- SnGeSi4 in P3m1: PBE0 calculated E_gap 1.40 eV